Simulation summary

According to PBEsol, monoclinic SeO2 (space group Cc) has a formation energy of -0.74 eV per atom. In experiments on SeO2 (P42/mbc), the formation enthalpy is -225.4 kJ/mol, or -0.7787 eV/atom (298 K). According to r2SCAN, Ni3Tl2Se2 (space group R-3m) has a formation energy of -0.23 eV per atom. According to r2SCAN+rVV10, beta-CrO2H (space group Pmn2_1) has a formation energy of -1.98 eV per atom. As measured, Cr2O3(H2O) (phase not stated) has a formation enthalpy of -360 kcal/mol (298 K). At the r2SCAN level, tetragonal Be2Cu3H (space group I4/mmm) shows a formation energy of 0.08 eV per atom. At the r2SCAN+rVV10 level, stannite CdAg2GeSe4 (space group I-42m) shows a formation energy of -0.34 eV per atom. At the r2SCAN+rVV10 level, monoclinic CuBaNaO3 (space group P2/m) shows a formation energy of -1.72 eV per atom. According to r2SCAN, orthorhombic Zn2CaCs2Te4 (space group Ibam) has a formation energy of -1.10 eV per atom. At the r2SCAN level, orthorhombic PdKRbO2 (space group Imm2) shows a formation energy of -1.15 eV per atom.